Calculated properties

tetragonal Rb$_{2}$Li$_{10}$Ca$_{7}$B$_{48}$F$_{12}$ in P4/mmm by r²SCAN+rVV10 → density 2.66 g/cm³, energy relative to competing phases 27 meV atom⁻¹, cohesive energy of the solid 5.61 eV/atom
tetragonal Li$_{2}$MgZnP$_{2}$ in P$\bar{4}$m2, (112) face by r²SCAN → surface energy γ 0.75 J/m^2
beta-YbDS by r²SCAN → density 6.14 g/cm³, energy relative to competing phases -31 meV atom⁻¹, cohesive energy of the solid 6.32 eV/atom [expt.: density = 5.99 g/cm³ (directly measured density)]
tetragonal Rh$_{40}$Be$_{19}$Si$_{21}$ in P4/mmm by r²SCAN → net magnetization 0.00 μ_B/atom